Calculated properties

With DFT-PBEsol, we obtain for La5Ag4Cu (P4/mmm) an enthalpy of formation of -0.20 eV/atom. Calculations on Fe5Co4 (I4/mmm) with DFT-PBEsol yield a volume per atom of 11.0 Å^3/atom. With DFT-PBEsol, we obtain for neutral antisite titanium on the copper sublattice (TiCu) in Ti2MnIr2CuGa2 (P-4m2) (32-atom cell) a DOS near EF (about ±0.4 eV) of 0.507 states/eV per atom, a DOS spin polarization near EF of 8.03 %, a net μ_spin per cell of 1.324 Bohr magnetons and a largest single-site spin moment (m_max) of 0.770 Bohr magnetons. Calculations on MgMoN2 (P63/mmc) with DD-r²SCANH yield a computed largest gap near EF of 1.326 eV and a computed gap between the highest occupied and lowest unoccupied levels of 1.326 eV.